FeN₂(010) (Pnnm, no. 58), 6.8 Å film / TM / WF: 4.02 eV
ScAl5N6 (P31m), neutral Al vacancy (site 2 of 2), 36-atom cell / HSE06 / average outward displacement of the defect's nearest neighbors: 0.130 Å / maximum displacement of a host atom from its unrelaxed position: 0.201 Å
Sr₂CuO₂Br(112̄0) (R3̄m, no. 166), 8.0 Å film / r²SCAN+SOC / ionization potential: 3.34 eV
Mg₂ScPd(110) (F4̄3m, no. 216), 9.4 Å film / r2SCAN / mean nearest-neighbour (NN) spacing: 2.700 Å / film thickness measured between the outermost atomic centers: 9.149 Å / shortest interatomic contact: 2.597 Å
PdAsO₄ (I4₁md, no. 109) / HSE06 / calculated energy band gap: 0.00 eV
YHOS (P2₁/m, no. 11) / PBEsol / average volume per atom: 15.0 Å³/atom
Y₃PdCu₂(110) (P4/mmm, no. 123), 4.9 Å film / PBEsol / density of states within about 0.2 eV of the Fermi energy: 0.928 states/eV per atom
Po (Pm-3m), (311) surface, 8.0 Å film / HSE06 / density of states within about 0.2 eV of the Fermi energy: 0.264 states/eV per atom
Ba₂TiRuO₆ (P4/mmm, no. 123), neutral Ru-on-Ti antisite (Ru_Ti), 40-atom cell, from the pure elements / HSE06 (remark: doubtful: it includes the strain energy of another functional's geometry) / ΔEf: 6.71 eV
CsPdBr₃(010) (C2/m, no. 12), 21.4 Å film / r²SCAN+SOC (remark: doubtful: it includes the strain energy of another functional's geometry) / surface energy per unit area: 0.07 J/m2
TiVGe(001) (P4/nmm, no. 129), 14.0 Å film / PBEsol / total magnetic moment per atom: 0.17 μB per atom
V3Mo (Cmcm), (001) surface, 8.6 Å film / LDA / density of states within about 0.2 eV of the Fermi energy: 1.207 states/eV per atom